crystal, space group, theory, remark, heat of formation [eV per atom]
Fe3Ni3Pt, I4mm, r2SCAN+rVV10, doubtful: it includes the strain energy of another functional's geometry, -0.1
SnV2W3, Cmmm, PBEsol, -, 0.2
AcOSbSe2, P4/nmm, r2SCAN+D3(BJ), -, -1.9
Ag9Cu, Pmmm, PET-OMat-S (machine-learned potential), -, 0.0
Li4SSe5Si2, Cm, PBEsol, -, -0.9
CaN8Sr3Zr4, C2/m, LDA, doubtful: it includes the strain energy of another functional's geometry, -1.8
Ca3NiCu, P21/m, PET-OMat-S (machine-learned potential), -, -0.1
Co5Pt4, I4/mmm, r²SCAN, -, -0.1
Mg2PtAg3O6, C2/m, LDA, doubtful: it includes the strain energy of another functional's geometry, -1.4
cubic antiperovskite Ca3OSn, -, PBEsol+D3(BJ), doubtful: it includes the strain energy of another functional's geometry, -1.8
Cu2HgSiTeS3, Cm, PET-OMAD-S (machine-learned potential), -, -0.3
IrCo5Al6, Cmmm, PBEsol, -, -0.7
AsLu12PS8, Amm2, HSE06, -, -1.7
As3BiNa4Rb8, Imm2, LDA, doubtful: it includes the strain energy of another functional's geometry, -0.4
Cd2Hg2S5TeZn2, P1, PBEsol, -, -0.5
V8Ni7Rh, Imm2, r²SCAN, -, -0.1